amorphous In-Ga-Zn oxide (In:Ga:Zn = 4:2:3), O atom (neighbours Zn at 1.80 Å (which has 3 O), In at 2.07 Å (6 O), In at 2.14 Å (6 O)), defect-free, quenched sample 1, 1 eV broadening, energy scale calibrated to ZnO's measured peak; r2SCAN with half a core hole (remark: such values missed their lab check; a learned potential made the glass); onset energy of the oxygen K-edge NEXAFS spectrum at the 0.25 Mb level 531.51 eV; centre of gravity of the oxygen K-edge X-ray absorption spectrum over 528–548 eV 538.47 eV; O K-edge NEXAFS peak position (1st of 3) 534.1 eV; energy of the 2nd of 3 maxima in the oxygen K-edge X-ray absorption spectrum 541.1 eV; O K-edge XAS peak energy E_peak (3rd of 3) 547.0 eV
Hf2Si2O5N2 glass, reaction Hf-O + H2O → Hf-OH + H-O of one molecule with one Hf-O bond, at one 1.89 Å bond picked as typical, with the attacked Hf bonded to 3 O and 2 N, and the leaving O to 1 Si and 1 Hf at an angle of 157° to the bond; transition-state theory on r2SCAN+rVV10 (remark: not checked against measurements; a learned potential made the glass; may be several orders of magnitude too high; the search is unsure in glasses with a metal; the attacked bond doesn't fully break; no tunnelling or back reaction); log10 of the reaction rate constant k in s⁻¹ at 25 °C, starting from the molecular precursor state beside the bond -12.6; reaction rate per bond at 25 °C in equilibrium with a gas reservoir at 1 bar (log10 of the value in s⁻¹) -12.9
sixth intermediate in the aqueous cleavage of the Si-N bond of Si(NH2)3-NH2 (a cluster model of silicon nitride) by H3PO4 with H3O⁺, 3 further explicit waters, etchant at 1 mol/L, its parts already together, associative path; at this point: adduct; ωB97M-V/SMD//B3LYP-D4; WBI(Si–N_leaving) 0.49; IAO-derived charge of the silicon center 1.75 e; IAO partial charge of the leaving nitrogen atom -0.76 e
an isolated pair of neutral As and Tc atoms, lowest electronic state found, classical scattering by the repulsive part of the potential, by centre-of-mass energy; scalar-relativistic ωB97M-V (remark: not checked against measurements); transport cross section at 100 eV 4.43 Å²; transport cross section at 300 eV 2.81 Å²; transport cross section at 1000 eV 1.51 Å²; transport cross section at 3000 eV 0.810 Å²
interstitial O near the interface of amorphous HfO2 on amorphous In3GaZn2O8, 2.8 Å into the amorphous HfO2 from interface 1, bonded to 3 Hf + 1 O at charge +2, bonded to 3 Hf at charge -2; HSE (remark: one site in one model; the defect moves or rebonds away from this site; a charge may be bound only by the small cell; this method missed its lab check); effective Hubbard correlation energy U of the defect at charge +1 -0.17 eV; effective Hubbard correlation energy U of the defect at charge 0 1.73 eV
OH-terminated amorphous SiO2 (4.1 OH nm⁻²), reaction O-H* + HfCp2Cl2 → O-Hf(C5H5)Cl2* + CpH (HfCp2Cl2 = dichlorobis(cyclopentadienyl)hafnium) at a full inhibitor layer of (dimethylamino)trimethylsilane (bound by SiMe3(NMe2) + H* → SiC3H9* + C2H7N; 2.8 per nm²), less one molecule per cell,, 1.45 nm² cell; ωB97M-V//r2SCAN+rVV10 (remark: not checked against measurements; one patch of a glass that a learned potential made; the slab has a lower form); transition-state energy relative to the separated reactants 1.22 eV; activation barrier from the adsorbed state 2.21 eV; increase in TS energy caused by the inhibitor, relative to the uninhibited surface, each at its best site 1.03 eV; energy change of reaction from isolated reactants to adsorbed products -0.02 eV; reaction energy including product desorption, relative to the separated reactants 0.03 eV
reaction Ni(tmeda)(C2H4)Cl* → Ni(tmeda)Cl* + C2H4* on Al/Ni-terminated NiAl(110), tmeda: tetramethylethylenediamine; harmonic transition-state theory on r2SCAN+rVV10//rev-vdW-DF2 (remark: the same calculation in rev-vdW-DF2 missed its lab check on barriers; only an estimate, as no saddle converged); log10(k_rev/s⁻¹) at 300 °C, per site at unit coverages 7.6
c-BP, Sb_B center, with the pure elements as reservoirs; rev-vdW-DF2 with HSE06 band edges (remark: not converged with the cell's size; not checked against measurements); defect formation enthalpy with the Fermi energy at midgap 6.45 eV; q minimizing the formation energy E_f(q) at EF = Eg/2 above the VBM 1 e